crystal & symmetry & case & functional & remark & result & lab value \\
\hline
GeSiN₂O & Cc & (0 1 0) facet, 8.6 Å film & PBE & - & mean nearest-neighbour distance 1.694 Å; slab thickness between the outermost nuclei 7.193 Å; shortest interatomic distance 1.624 Å & - \\
Al₆P₅As & P4̄m2 & neutral P-on-As antisite (P(As)), 48-atom cell, from the pure elements & PBE & doubtful: it includes the strain energy of another functional's geometry & formation enthalpy -0.38 eV & - \\
Mg₂AsI & R3m & - & HSEsol & - & calculated widest band gap in the vicinity of the Fermi level 1.380 eV; calculated gap between the highest occupied and lowest unoccupied levels 1.380 eV & - \\
norsethite MgBaC₂O₆ & R3̄m & (112̄0) facet, 7.6 Å film & PBE & - & calculated direct band gap 3.798 eV & - \\
titanium & Fm3̄m & (1 1 1) facet, 9.5 Å film & PBEsol & - & work function Φ 4.59 eV & Ti (hcp, P63/mmc): work function 4.17 eV (298.15 K) \\
rutile-type silica & - & Hf-on-Si substitution (Hf(Si)), 1 in 8 & PBEsol & doubtful & energy of substitution -0.18 eV & - \\
ordered In₀.₅Ga₀.₅As & Amm2 & - & PBE & - & E_form -0.28 eV atom⁻¹ & - \\
InGaTe2 & Pm & sheet, 2 layers & PBE+D3(BJ) & - & mean nearest-neighbour distance 2.648 Å; thickness t measured between outermost atomic centres 13.85 Å; mean interlayer d-spacing 8.505 Å & - \\
WGeSi & I4mm & (1 0 0) facet, 4.9 Å film & PBEsol & - & mean nearest-neighbour distance 2.514 Å; slab thickness between the outermost nuclei 3.559 Å; shortest interatomic distance 2.415 Å & - \\
TiHfC & R3m & P-on-C substitution (P(C)), under +0.5% of biaxial strain in the (0001) plane, 8.33% P & PBE & - & a-axis length 3.215 Å; unit cell dimension c 15.13 Å; average distance from the dopant site to its 6 nearest neighbors 2.424 Å; ΔV_atom/V_atom 0.716 % & - \\
ordered MgSe₀.₂₅Te₀.₇₅ & P3m1 & (112̄0) facet, 9.0 Å film & r²SCAN+rVV10 & doubtful: it includes the strain energy of another functional's geometry & specific surface energy 0.43 J/m² & - \\
Al₂NiNb & I4̄m2 & - & PW91 & - & N(E) within ~0.4 eV of E_F 0.811 states/eV per atom & - \\
yttrium orthoaluminate & R3̄c & (112̄0) facet, 5.3 Å film & PBE & - & IP 6.23 eV & - \\
SnSSe & P3m1 & neutral vacancy on the S sublattice (V(S)) (site 2 of 2), 24-atom cell, from the pure elements & SevenNet-l3i5+D3(BJ) (machine-learned potential) & - & formation enthalpy 1.66 eV & - \\
Bi₂Te₂Se & R3̄m & freestanding sheet, 1 layer & SCAN & doubtful: it includes the strain energy of another functional's geometry & E_form -0.21 eV atom⁻¹ & - \\
ordered Mg₀.₅Zn₀.₅O & P3m1 & In-on-Zn substitution (In(Zn)) (site 1 of 2), 1 in 8 & PBEsol & - & energy of substitution 1.05 eV & - \\